{"compound": "monoclinic MgZn5SSe5", "space_group": "No. 6", "method": "PBEsol", "static dielectric constant": 10}
{"compound": "tetragonal ScRh2NiB", "space_group": "No. 123", "method": "PET-OMat-S (machine-learned potential)", "lowest optical phonon at the zone centre (negative if imaginary) [cm⁻¹]": 115.3}
{"compound": "cubic ZrNi3B", "space_group": "No. 221", "method": "r2SCAN", "remark": "doubtful; without LO-TO splitting", "highest zone-center phonon [cm⁻¹]": 624}
{"compound": "rhombohedral PbHg3ZnTe5", "space_group": "No. 160", "method": "PET-OMAD-S (machine-learned potential)", "volume [Å³ per atom]": 35}
{"compound": "tetragonal Al2BP3", "space_group": "No. 119", "system": "under +6.75% shear between [001] and [110]", "method": "PBEsol", "lowest optical phonon at the zone centre (negative if imaginary) [cm⁻¹]": 117.6, "mean lattice thermal conductivity at 300 K [W/(m K)]": 37.17, "lattice thermal conductivity across the c axis at 300 K [W/(m K)]": 39.87, "mean lattice thermal conductivity at 300 K with a single isotope of each element [W/(m K)]": 37.44}
{"compound": "tetragonal BaPdZn3", "space_group": "No. 107", "method": "r2SCAN-L", "formation energy [eV per atom]": -0.4}
{"compound": "tetragonal Rb2GaAlO4", "space_group": "No. 82", "method": "TM", "electron effective mass [electron masses]": 0.38}
{"compound": "tetragonal Hg4SSeTe2", "space_group": "No. 121", "system": "-1.2% strain applied along the [110] axis", "method": "PBEsol0+SOC", "volume [Å³ per atom]": 30}
{"compound": "triclinic MnCr2Se4", "space_group": "No. 2", "method": "SCAN+rVV10", "computed band gap [eV]": 0.7}
{"compound": "monoclinic NaSr2AcTe2Se2", "space_group": "No. 10", "method": "MS-B86bl", "formation energy [eV per atom]": -1.8}
{"compound": "hexagonal SiGe", "space_group": "No. 187", "method": "GFN1-xTB (tight binding)", "computed smallest direct gap [eV]": 1.178}
{"compound": "Al2SbAs", "space_group": "P4/mmm", "method": "TM", "volume [Å³ per atom]": 20}
{"compound": "LaAlWO6", "space_group": "P312", "method": "HSE06", "computed smallest direct gap [eV]": 4.601}
{"compound": "cubic MnFeSn2", "space_group": "No. 225", "method": "HSE12s", "volume [Å³ per atom]": 21}
{"compound": "tetragonal ScHfAu2", "space_group": "No. 139", "system": "keeping the ScHfIr2 lattice", "method": "r2SCAN", "resistivity times mean free path, ρλ (in the basal plane) [10⁻¹⁶ Ω m²]": 7.482, "resistivity times mean free path, ρλ (along c) [10⁻¹⁶ Ω m²]": 9.192}
{"compound": "orthorhombic RbAuS", "space_group": "No. 63", "system": "keeping the CsAuS lattice", "method": "PBEsol+D3", "computed smallest direct gap [eV]": 1.964}